Compound; Space group; System; Functional; Remark; Result
MgHf4N5; I4/m; neutral N interstitial, 30-atom cell; PBEsol; -; average DOS within approximately ±0.4 eV of the Fermi level 0.186 states/eV per atom
Al3Zn2La2; Cmcm, #63; -; r²SCAN+SOC; -; average DOS within approximately ±0.4 eV of the Fermi level 0.518 states/eV per atom
Al6WTi; C2/m, #12; Hf dopant on a Ti site, 1 out of 6; PBEsol; -; average DOS within approximately ±0.4 eV of the Fermi level 0.313 states/eV per atom
NiPtMo6; P4/mmm, #123; -; r²SCAN; -; average DOS within approximately ±0.4 eV of the Fermi level 0.849 states/eV per atom
GaZn3Ni4; Pmma, #51; -; PBEsol; -; average DOS within approximately ±0.4 eV of the Fermi level 0.415 states/eV per atom
In2GeGa2Te5; Cm; -; MS1; -; average DOS within approximately ±0.4 eV of the Fermi level 0.345 states/eV per atom
Sc4O; Pm-3m, #221; -; MS-B86bl; -; average DOS within approximately ±0.4 eV of the Fermi level 1.393 states/eV per atom
Ba2IrMnO6; Fm-3m; neutral Mn vacancy, 40-atom cell; r²SCAN-L; doubtful: the cells may be in different spin or electronic states, so their differences needn't come from the stated change; "average DOS within approximately ±0.4 eV of the Fermi level 0.459 states/eV per atom; spin polarisation in the vicinity of the Fermi level 46.77 %; net spin magnetisation per cell 19.64 Bohr magnetons"
AlInSc2C; P4/mmm, #123; Cd dopant on an In site, 1 out of 6; r²SCAN+SOC; -; average DOS within approximately ±0.4 eV of the Fermi level 0.281 states/eV per atom
ZnCu11Y; P-1, #2; neutral vacancy on the Cu sublattice (next to 10 Cu), 26-site supercell; r²SCAN; -; average DOS within approximately ±0.4 eV of the Fermi level 0.358 states/eV per atom
Mo3V3Sb2; R32, #155; W dopant on a Mo site, 1 out of 12; PBEsol; -; average DOS within approximately ±0.4 eV of the Fermi level 0.622 states/eV per atom
HfCu2As2; P-3m1, #164; -; LDA; -; average DOS within approximately ±0.4 eV of the Fermi level 0.214 states/eV per atom